Crystal; Space group; Functional; Remark; net spin moment [μ_B/atom]
Mg13Lu4Nd3; R3m; r2SCAN; 4f moments left out; 0.00